We ran hybrid DFT (HSE06) on interstitial Fe in HfZrO4 (P21) (an ordered alloy) (remark: a lower state may be missing; a charge may not be stable; the carriers may be the host's own; this method missed its lab check) and found that its maximum stable charge state is 5 e.
When Ca on Ga's site in GaAl7N8 (Cm) (an ordered alloy) is calculated with r²SCAN with HSE06 band edges (remark: a further charge may be stable; this method missed its lab check), the maximum stable charge state is 0.00 e and the lowest stable charge state is -1 e.
When Ir_{Pb} in ordered PbZr0.5Ti0.5O3 (No. 160) (3a site, CN = 9 (O), d_avg = 2.77 Å) is calculated with r²SCAN with HSE06 band edges (remark: a lower state may be missing; a further charge may be stable), the maximum stable charge state is 4 e and the lowest stable charge state is -1 e.
We ran r²SCAN with HSE06 band edges on Si_{O} in β-Ga2O3 (No. 12) (4i lattice site, nearest-neighbour shell of 3 Ga atoms, mean separation 1.87 Å) and found that its maximum stable charge state is 6 e.
When Rh_{C} in Si2CN4 (No. 41) is calculated with hybrid DFT (HSE06), the maximum stable charge state is 1 e.
When interstitial Ar in B-Nb2O5 (C2/c) is calculated with hybrid DFT (HSE06) (remark: a lower state may be missing; the carriers may be the host's own; a further charge may be stable; this method missed its lab check), the maximum stable charge state is 4 e.
We ran DD-RSH-CAM on Br_{Sb} in cubic AlSb (remark: a further charge may be stable) and found that its maximum stable charge state is 2 e and its lowest stable charge state is 0.00 e.
When Ti_{Hf} in 1T-HfS2 (No. 164) is calculated with r²SCAN+rVV10 with HSE06 band edges (remark: this method missed its lab check), the maximum stable charge state is 0.00 e and the lowest stable charge state is -1 e.
When Br_{P} in ordered In0.5Al0.5P (No. 115) is calculated with r²SCAN with HSE06 band edges (remark: a further charge may be stable), the maximum stable charge state is 2 e and the lowest stable charge state is 0.00 e.
We ran r²SCAN+rVV10 with HSE06 band edges on Gd on Sb's site in orthorhombic Sb2Se3 (Pnma) (on the 4c site with 6 Se neighbours at a mean 2.95 Å) (remark: a charge may not be stable) and found that its maximum stable charge state is 2 e.
We ran r²SCAN+rVV10 with HSE06 band edges on Cl_{i} in ordered AlSb0.5As0.5 (No. 115) (ordered alloy) (remark: a lower state may be missing) and found that its maximum stable charge state is 1 e and its lowest stable charge state is -1 e.
We ran DD-RSH-CAM on Ar_{i} in baddeleyite (ZrO2) (remark: the carriers may be the host's own; a lower state may be missing; a further charge may be stable; this method missed its lab check) and found that its maximum stable charge state is 2 e.
We ran r²SCAN with HSE06 band edges on C on Se's site in Zn4SeS3 (P-43m) (an ordered alloy) (remark: a further charge may be stable; a charge may not be stable) and found that its maximum stable charge state is 4 e.
When interstitial Ag in zinc-blende GaSb (F-43m) is calculated with r²SCAN+rVV10 with HSE06 band edges (remark: a lower state may be missing), the maximum stable charge state is 1 e and the lowest stable charge state is 0.00 e.
We ran hybrid DFT (HSE06) on Cu_{i} in ordered Ga0.25Al0.75P (No. 215) (ordered alloy) (remark: a lower state may be missing; this method missed its lab check) and found that its maximum stable charge state is 1 e and its lowest stable charge state is 0.00 e.
When Ag_{i} in tausonite (TiSrO3) is calculated with DD-RSH-CAM (remark: a further charge may be stable; a lower state may be missing; this method missed its lab check), the maximum stable charge state is 3 e and the lowest stable charge state is 0.00 e.